Calculated properties

Within r²SCAN, the (0001) facet of tricobalt tetraselenide (P$\bar{3}$1m) is found to have an ionisation energy of 4.58 eV.